Computed values

r2SCAN+rVV10 shifted to the HSE06 gap run on NbLi2CsS4 [I-42m] finished: index of refraction at 589 nm for light polarized perpendicular to the c-axis = 2.32, index of refraction along c at a wavelength of 589 nm = 2.39
r2SCAN+rVV10 shifted to the HSE06 gap run on TaKCs2Po4 [I-42m] finished: index of refraction at 589 nm for light polarized perpendicular to the c-axis = 2.94, index of refraction along c at a wavelength of 589 nm = 2.99
r2SCAN shifted to the HSE06 gap run on Bi3O4At [P4/mmm] finished: index of refraction at 589 nm for light polarized perpendicular to the c-axis = 3.09, index of refraction along c at a wavelength of 589 nm = 2.74
r2SCAN+U shifted to the HSE06 gap run on VTaCa2O6 [P-1] finished: index of refraction at 589 nm along a principal axis tilted 28° from a = 2.14, n (λ = 589 nm, E at 28° to b) = 2.15, index of refraction along c at a wavelength of 589 nm = 2.49
r2SCAN+rVV10 shifted to the HSE06 gap run on KLaGeS4 [P21] finished: index of refraction at 589 nm almost perpendicular to the ab-plane = 2.24, refractive index nb at 589 nm = 2.30, index of refraction at 589 nm along a principal axis tilted 6° from a = 2.34
r2SCAN+rVV10 shifted to the HSE06 gap run on CaZn2Br6·6H2O [C2/m] finished: refractive index at 14° from [001] at a wavelength of 589 nm = 1.69, refractive index nb at 589 nm = 1.72, index of refraction at 589 nm along a principal axis tilted 37° from a = 1.73
r2SCAN shifted to the HSE06 gap run on RbMgHF2 [P4/mmm] finished: index of refraction at 589 nm for light polarized perpendicular to the c-axis = 1.55, index of refraction along c at a wavelength of 589 nm = 1.58
r2SCAN shifted to the HSE06 gap run on HfCaLi2Se4 [P2/m] finished: index of refraction at 589 nm along a principal axis tilted 47° from a = 2.65, refractive index nb at 589 nm = 2.87, refractive index at 28° from [001] at a wavelength of 589 nm = 2.92
r2SCAN+rVV10 shifted to the HSE06 gap run on Au2BaTe2 [I4_1/amd] finished: index of refraction at 589 nm for light polarized perpendicular to the c-axis = 2.79, index of refraction along c at a wavelength of 589 nm = 3.08
r2SCAN shifted to the HSE06 gap run on RhBiTeO6 [P-31c] finished: index of refraction at 589 nm for light polarized perpendicular to the c-axis = 2.47, index of refraction along c at a wavelength of 589 nm = 2.34
r2SCAN shifted to the HSE06 gap run on NbCr3Ag2S8 [C2] finished: RI (589 nm, ⊥ bc plane) = 3.31, index of refraction along c at a wavelength of 589 nm = 3.44, refractive index nb at 589 nm = 3.45
r2SCAN+rVV10 shifted to the HSE06 gap run on In2HgNa2Br6 [C2/m] finished: refractive index nb at 589 nm = 2.02, index of refraction at 589 nm along a principal axis tilted 13° from a = 2.07, refractive index at 17° from [001] at a wavelength of 589 nm = 2.10
r2SCAN+rVV10 shifted to the HSE06 gap run on ordered PbBr0.5Cl1.5 [P3m1] finished: index of refraction at 589 nm for light polarized perpendicular to the c-axis = 2.19, index of refraction along c at a wavelength of 589 nm = 2.07
r2SCAN+rVV10 shifted to the HSE06 gap run on Mo3WSe2S6 [P-6m2] finished: index of refraction at 589 nm for light polarized perpendicular to the c-axis = 4.99, index of refraction along c at a wavelength of 589 nm = 3.24
r2SCAN+rVV10 shifted to the HSE06 gap run on BaKSeBr [P4/mmm] finished: index of refraction at 589 nm for light polarized perpendicular to the c-axis = 2.05, index of refraction along c at a wavelength of 589 nm = 1.92
r2SCAN shifted to the HSE06 gap + SOC run on Sr3Tl2Br8 [C2/m] finished: refractive index n for 589 nm light polarised normal to (001) = 1.83, refractive index nb at 589 nm = 1.84, refractive index na at 589 nm = 1.85
r2SCAN shifted to the HSE06 gap run on AgPdO2 [P2/m] finished: index of refraction at 589 nm along a principal axis tilted 14° from a = 3.89, refractive index nb at 589 nm = 4.06, refractive index at 13° from [001] at a wavelength of 589 nm = 4.35
r2SCAN+rVV10 shifted to the HSE06 gap run on SiNCl [Pca2_1] finished: refractive index na at 589 nm = 1.75, refractive index nb at 589 nm = 1.85, index of refraction along c at a wavelength of 589 nm = 1.76
r2SCAN shifted to the HSE06 gap run on Zr3Ba2O8 [C2/m] finished: index of refraction at 589 nm along a principal axis tilted 3° from a = 1.89, index of refraction at 589 nm almost perpendicular to the ab-plane = 1.95, refractive index nb at 589 nm = 1.96
r2SCAN+U shifted to the HSE06 gap run on Sr2Ni(SeO3)2Cl2 [P21/c] finished: refractive index n for 589 nm light polarised normal to (001) = 1.81, refractive index na at 589 nm = 1.90, refractive index nb at 589 nm = 1.90
r2SCAN+rVV10 shifted to the HSE06 gap run on C22H24N2O18 [P-1] finished: n (λ = 589 nm, E at 34° to b) = 1.56, refractive index at 51° from [001] at a wavelength of 589 nm = 1.85, refractive index at 39° from [001] at a wavelength of 589 nm = 1.90
r2SCAN shifted to the HSE06 gap run on CuCe2KS5 [I4/mcm] finished: index of refraction at 589 nm for light polarized perpendicular to the c-axis = 2.60, index of refraction along c at a wavelength of 589 nm = 2.29
r2SCAN+rVV10 shifted to the HSE06 gap run on C2HAg2ClN2S2 [P2_1/c] finished: index of refraction at 589 nm along a principal axis tilted 3° from a = 2.02, refractive index nb at 589 nm = 2.23, index of refraction at 589 nm almost perpendicular to the ab-plane = 2.32
r2SCAN+rVV10 shifted to the HSE06 gap run on C5H6ClN3 [P2_1/c] finished: index of refraction at 589 nm along a principal axis tilted 21° from a = 1.53, refractive index nb at 589 nm = 1.87, refractive index at 15° from [001] at a wavelength of 589 nm = 1.99
r2SCAN shifted to the HSE06 gap run on SnCuY3S7 [P6_3] finished: index of refraction at 589 nm for light polarized perpendicular to the c-axis = 2.78, index of refraction along c at a wavelength of 589 nm = 2.75
r2SCAN+rVV10 shifted to the HSE06 gap run on C8H8O [P21/c] finished: refractive index at 8° from [001] at a wavelength of 589 nm = 1.61, refractive index nb at 589 nm = 1.78, index of refraction at 589 nm approximately perpendicular to the bc-plane = 1.94
r2SCAN+rVV10 shifted to the HSE06 gap run on C8H10ClN3O [P-1] finished: n (λ = 589 nm, E at 43° to b) = 1.55, n (λ = 589 nm, E at 48° to b) = 1.88, index of refraction at 589 nm along a principal axis tilted 34° from a = 2.09
r2SCAN+U+rVV10 shifted to the HSE06 gap run on Co2TlSbCl8 [C2/m] finished: index of refraction at 589 nm along a principal axis tilted 28° from a = 2.02, refractive index nb at 589 nm = 2.02, refractive index at 19° from [001] at a wavelength of 589 nm = 2.08
r2SCAN+rVV10 shifted to the HSE06 gap run on Ba2OSe [P4/nmm] finished: index of refraction at 589 nm for light polarized perpendicular to the c-axis = 2.22, index of refraction along c at a wavelength of 589 nm = 2.17
r2SCAN+rVV10 shifted to the HSE06 gap run on SrCaPb2Br8 [P2/m] finished: refractive index at 36° from [001] at a wavelength of 589 nm = 2.01, index of refraction at 589 nm along a principal axis tilted 36° from a = 2.03, refractive index nb at 589 nm = 2.06
r2SCAN shifted to the HSE06 gap run on RbSeF5 [Pnma] finished: refractive index na at 589 nm = 1.47, refractive index nb at 589 nm = 1.58, index of refraction along c at a wavelength of 589 nm = 1.57
r2SCAN shifted to the HSE06 gap run on PbBa2F8 [Cm] finished: refractive index at 21° from [001] at a wavelength of 589 nm = 1.62, index of refraction at 589 nm along a principal axis tilted 15° from a = 1.63, refractive index nb at 589 nm = 1.64